Formula; System; Method; Remark; Result
substrate-free HfO2 film 8 cation layers thick, cut parallel to the (101) plane of the tetragonal P42/nmc crystal; Miller indices refer to a 3.6 × 3.6 × 5.2 Å cell, 4 O per 45 Å² cell on each surface replaced by 2 F each; LDA on r2SCAN+rVV10 geometries; "not checked against measurements; it may have no barrier to the lower form; only metastable"; "surface energy σ (mean of both faces, relative to the crystal and free HF and H2O at 0 K) -1.0 J/m^2; energy measured from bulk monoclinic (P21/c) and reservoirs of free HF and H2O at 0 K -60.4 meV per cation; ΔE per O → 2 F exchange vs. the bare slab (HF in, H2O out, negative if favorable) -1.727 eV; absolute electrostatic potential energy difference between the vacuum regions on either side of the slab 0.14 eV"
clean tungsten (110) surface; "reaction [C2H3O2]* + HfCl4 → Cl* + [C2H3O2]HfCl3* at a full inhibitor layer of acetic acid (bound by AcOH → C2H3O2* + ½ H2; 7.4 per nm²), cell footprint 1.48 nm²"; r2SCAN+rVV10; "not checked against measurements; an unconfirmed saddle"; "E_TS relative to the separated reactants 1.82 eV; E_a from the adsorbed state 2.85 eV"
amorphous In-Ga-Zn oxide (In:Ga:Zn = 2:1:1); "O atom (bonded to 3 In and 1 Ga; 2.76 Å from the defect) at interstitial H (charge +1; as a hydroxyl; nearest metals In at 2.6 Å, In at 2.8 Å, In at 2.8 Å, In at 3.0 Å and Ga at 3.1 Å)"; r²SCAN; "not checked against measurements; a learned potential made the glass; without the cell's charged background, about 0.2 eV higher per unit of positive charge; with the core hole its sign may differ"; "initial-state chemical shift of the O 1s binding energy from its mean in the defect-free film 0.20 eV; initial-state O 1s core-level shift (CLS) from the same atom's binding energy in the pristine structure 0.02 eV"
TiN(111) bearing a full monolayer of O on the next N sites, one third of them capped with H, vs. amorphous SiO2 at 4.1 OH/nm²; "initial uptake of HfCl4 after the inhibitor trimethoxy(propyl)silane (100 Pa; a full layer wherever it stays), precursor partial pressure 10 Pa"; transition-state theory on optB88-vdW//r2SCAN+rVV10 (no better than guessing on published processes); "r2SCAN+rVV10 missed its lab check on sticking probabilities; first steps on ideal surfaces, not a film's selectivity; one patch of a glass that a learned potential made; the slab has a lower form; this approach missed its lab check on selectivity; uptake on oxidised TiN may be too high"; "log10(rate on oxidised TiN / rate on SiO2) at 150 °C -6.5; log10(rate on oxidised TiN / rate on SiO2) at 250 °C 1.4; log10(rate on oxidised TiN / rate on SiO2) at 350 °C 1.1"
fluorinated MgO(111), with 13.1 bridging F per nm²; "band of the antisymmetric Mg-F stretch of F bonded to three Mg (mixed with the motion of the slab's own bonds; 15 modes per cell), 0.9 nm² cell"; rev-vdW-DF2; not checked against measurements; infrared band strength per cell for out-of-plane polarisation 0.0 km/mol
otherwise Cl-covered Si(001)-2×1; reaction SiHCl3(g) → SiHCl2* + Cl* (dissociative adsorption) at the two atoms of one dimer (bare Si and bare Si), 2.36 nm² cell; transition-state theory on r2SCAN+rVV10; this method missed its lab check on barriers; "common logarithm of the barrier-crossing frequency per free site, in s⁻¹, from the gas at 1 Torr and 400 °C 2.6; common logarithm of the barrier-crossing frequency per free site, in s⁻¹, from the gas at 1 Torr and 600 °C 2.3; common logarithm of the barrier-crossing frequency per free site, in s⁻¹, from the gas at 1 Torr and 800 °C 2.1; common logarithm of the barrier-crossing frequency per free site, in s⁻¹, from the gas at 1 Torr and 1000 °C 2.0; log10(k/s⁻¹) from the adsorbed state at 400 °C 9.9; log10(k/s⁻¹) from the adsorbed state at 600 °C 10.4"
the gas-phase reaction Al(C2H5)F2 → AlF2 + C2H5; -; a collision-limit estimate on ωB97M(2)//PBE0-D3(BJ) with Lindemann falloff; not checked against measurements; log10 of the upper limit to the rate constant in s⁻¹ at 300 °C in 100 Pa of N2 -11.0
bare monoclinic ZrO2(-111); "N atom (in C6H18N3Zr; bonded to 2 C and Zr, and to Zr of the surface; N-C 1.46 to 1.47 Å, N-Zr 2.24 Å, N-surface Zr 2.32 Å) of reacted Zr(NMe2)4 (split into C6H18N3Zr (on O and Zr) and C2H6N (on Zr)), coverage 0.75 per nm²"; HSE06 ΔSCF on r2SCAN+rVV10 geometries; "not checked against measurements; other products may be lower"; binding-energy shift of the N 1s photoelectron peak relative to the N site bonded to 2 C and Zr in the gas-phase TDMAZ precursor 0.42 eV